Calculated properties

harmonic transition-state theory on rev-vdW-DF2 predicts that Rh(cyclo-CCHCHCHCH)(CH<sub>2</sub>CHCHCH<sub>2</sub>)* → Rh(CH<sub>2</sub>CHCHCH<sub>2</sub>)* + cyclo-CCHCHCHCH* on Rh(211) (remark: this method missed its lab check on barriers; an adsorbate's ring lies on the surface, and has nearly left its metal; no saddle, and the path may rise further) has a lg(k<sub>fwd</sub>/s⁻¹) at 200 °C of 7.2, a lg(k<sub>fwd</sub>/s⁻¹) at 300 °C of 8.2 and a lg(k<sub>fwd</sub>/s⁻¹) at 400 °C of 8.9.

harmonic transition-state theory on rev-vdW-DF2 predicts that the dissociation of adsorbed Ir(CH<sub>2</sub>CHCH<sub>2</sub>)(CO)<sub>3</sub> into adsorbed Ir(CH<sub>2</sub>CHCH)(CO)<sub>3</sub> and H on Ir(111) (remark: this method missed its lab check on barriers; a bond is so stretched that an adsorbate may be little more than its pieces; a ligand is bound by another atom than usual; the barrier may be far too high, as the path may not begin at the reactant's lowest pose; it probably has a faster way to split) has a lg(k<sub>fwd</sub>/s⁻¹) at 200 °C of 7.8, a lg(k<sub>fwd</sub>/s⁻¹) at 300 °C of 8.8 and a lg(k<sub>fwd</sub>/s⁻¹) at 400 °C of 9.5.

harmonic transition-state theory on optB88-vdW//rev-vdW-DF2 gives the reaction MoH2Cp2* + O* → MoH2(cyclo[CCHCHCHCH])(Cp)* + OH* on Mo(111) (remark: the same calculation in rev-vdW-DF2 missed its lab check on barriers; an adsorbate's ring lies on the surface, and has nearly left its metal; further bonds break past the saddle) a common logarithm of the rate constant of the forward reaction in s⁻¹ per site, at 200 °C and unit coverages of 0.3, a common logarithm of the rate constant of the forward reaction in s⁻¹ per site, at 300 °C and unit coverages of 2.5, a common logarithm of the rate constant of the forward reaction in s⁻¹ per site, at 400 °C and unit coverages of 4.1 and a log10 of the reverse rate coefficient in s⁻¹ per surface site at 300 °C, for unit coverages of the reacting species of 4.4.

harmonic transition-state theory on r2SCAN+rVV10//rev-vdW-DF2 predicts that the reaction Ru(acac)2(CO)2* → Ru(CH3C(O)CHC(CH2)O)(acac)(CO)2* + H* on Ru(10-11) (acac: acetylacetonate) (remark: the same calculation in rev-vdW-DF2 missed its lab check on barriers; close to its periodic image, so may depend on the cell's size) has a lg(k<sub>fwd</sub>/s⁻¹) at 200 °C of 12.1, a lg(k<sub>fwd</sub>/s⁻¹) at 300 °C of 12.2, a lg(k<sub>fwd</sub>/s⁻¹) at 400 °C of 12.3, a log10 of the reverse rate coefficient in s⁻¹ per surface site at 300 °C, for unit coverages of the reacting species of 3.0 and a log10 γ at 300 °C, γ = reaction probability per gas-surface collision of 0.0.